## amorphous InGaZnO4 of low density (5.24 g/cm³), In atom (neighbours O at 2.09, 2.10, 2.15, 2.18 and 2.22 Å; nearest metal Zn at 3.21 Å; 3.49 Å from the defect) at an O vacancy with one H 4.1 Å away (charge 0; as H on metal; the missing O was bonded to 2 In and 1 Zn; the metals nearest to the vacant site are In at 1.8 Å, In at 1.9 Å, Zn at 2.2 Å, Zn at 2.5 Å and In at 3.5 Å)
HSE06 on r²SCAN geometries results
remark: not checked against measurements; a learned potential made the glass; this method's Ga and In couplings were 30 to 70% too small in two measured radicals; the isotropic part lacks core polarization; this form is never the stable one in HSE06
isotropic hyperfine constant A_iso of ¹¹⁵In: 53.3 MHz
smallest-magnitude eigenvalue of the In-115 hyperfine matrix: 52.4 MHz
principal ¹¹⁵In hyperfine coupling constant of intermediate magnitude: 53.0 MHz
¹¹⁵In hyperfine coupling tensor principal component (largest in magnitude): 54.6 MHz